Computed values

Task: estimate the GLLB-SC result for rhombohedral SnGeSTe in R3m.
Answer: mean electron mass 0.15 m_e

Task: estimate the GGA-PBEsol result for spodumene (AlLiSi2O6).
Answer: mean electron mass 0.46 m_e

Task: estimate the PBEsol+D3(BJ) result for a 2D slab of monoclinic BiSbTe3 in P2/m (thickness of 2 layers).
Answer: mean electron mass 0.09 m_e

Task: estimate the rev-vdW-DF2 result for delta-GaSe.
Answer: mean electron mass 0.10 m_e
In experiments on GaSe (phase not stated), the electron mass is 0.5 m_e (in the basal plane, indirect-gap conduction band minimum).

Q: What does MS2 give for tetragonal SnHfSi2O8 in I-4m2?
A: The mean electron mass is 0.41 m_e.

Q: What does GGA-PBE give for monoclinic ZnSiO3 in C2/m?
A: The mean electron mass is 0.31 m_e.

Q: What does GGA-PBEsol give for hexagonal Mg2PCl in P-6m2?
A: The mean electron mass is 0.28 m_e.

Task: estimate the PW91 result for KTaO3 in R-3.
Answer: mean electron mass 2.80 m_e
Measurements on KTaO3 (phase not stated) find an electron mass of 0.8 m_e (n-type, slightly oxygen-deficient, from transport, transport measurements).

Task: estimate the GGA-PBE result for orthorhombic Bi8NaKO12I2 in Immm.
Answer: mean electron mass 0.34 m_e

Task: estimate the GGA-PBEsol result for monoclinic CdZnMgO3 in Cm.
Answer: mean electron mass 0.15 m_e

Task: estimate the GGA-PBE result for Sc2AlInO6 in R3.
Answer: mean electron mass 0.46 m_e

Task: estimate the PBE+D3(BJ) result for a sheet of 4H-SnS2 in P63mc (2 layers).
Answer: mean electron mass 0.38 m_e

Task: estimate the vdW-DF-C09 result for a 2D slab of monoclinic TiZrHf2S8 in P2/m (1-layer).
Answer: mean electron mass 0.53 m_e

Task: estimate the PBE+D3(BJ) result for InGaSSe in P63mc.
Answer: mean electron mass 0.12 m_e

Task: estimate the optB88-vdW result for tetragonal Hg2CdZnS4 in P-42m (remark: doubtful: the gap is so narrow that the bands may be inverted).
Answer: mean electron mass 0.04 m_e

Task: estimate the vdW-DF2 result for monoclinic SnGeBi4Te8 in Cm (remark: doubtful: the gap is so narrow that the bands may be inverted).
Answer: mean electron mass 0.22 m_e